Computed values

Formula & Space group & Case & Method & Result \\
\hline
BeSnAsP & I2_12_12_1, No. 24 & electrons in the conduction band & HSE06 + SOC & Seebeck coefficient at 900 K and a carrier concentration of 1e+18 cm⁻³ -634 μV/K; Seebeck coefficient at 900 K and a carrier concentration of 1e+19 cm⁻³ -437 μV/K; Seebeck coefficient at 900 K and a carrier concentration of 1e+20 cm⁻³ -252 μV/K; Seebeck coefficient at 900 K and a carrier concentration of 1e+21 cm⁻³ -127 μV/K \\
BaMg2(PO4)2 & R-3, No. 148 & electrons in the conduction band & r2SCAN + SOC & Seebeck coefficient at 900 K and a carrier concentration of 1e+18 cm⁻³ -532 μV/K; Seebeck coefficient at 900 K and a carrier concentration of 1e+19 cm⁻³ -335 μV/K; Seebeck coefficient at 900 K and a carrier concentration of 1e+20 cm⁻³ -154 μV/K \\